Calculated properties

compound & space group & case & functional & remark & result \\
\hline
ferroelectric orthorhombic hafnium oxide & - & substitutional phosphorus impurity at the oxygen site, at the 4a Wyckoff position with 3 Hf + 1 O neighbours, average distance 2.21 Å & DD-RSH-CAM & - & P–O nearest-neighbour bond length for charge +7 1.65 Å; P off-site displacement, q = +7 1.73 Å; P–O nearest-neighbour bond length for charge +3 1.63 Å; P off-site displacement, q = +3 1.15 Å; P–O nearest-neighbour bond length for charge +1 1.72 Å; P off-site displacement, q = +1 0.72 Å \\
bromellite (beryllium oxide) & - & interstitial phosphorus & DFT-HSE06 & the guest may have taken a host atom's site; this charge state isn't settled & P–O nearest-neighbour bond length for charge +3 1.61 Å; P–Be nearest-neighbour bond length for charge -3 1.91 Å \\
monoclinic ZrO2 & P21/c & P on O's site, on the 4e site with 3 Zr + 1 O neighbours at a mean 2.21 Å & DFT-HSE06 & - & P–O nearest-neighbour bond length for charge +5 1.57 Å; P off-site displacement, q = +5 1.33 Å; P–O nearest-neighbour bond length for charge +3 1.64 Å; P off-site displacement, q = +3 1.36 Å; P–O nearest-neighbour bond length for charge +1 1.74 Å; P off-site displacement, q = +1 1.38 Å \\
C-type scandium oxide & - & substitutional phosphorus impurity at the scandium site, Wyckoff 8a site, 6-fold coordinated by O, mean neighbour distance 2.12 Å & DFT-r2SCAN & - & P–O nearest-neighbour bond length for charge +2 1.76 Å; P off-site displacement, q = +2 0.00 Å; P–O nearest-neighbour bond length for charge 0 1.68 Å; P off-site displacement, q = 0 0.43 Å \\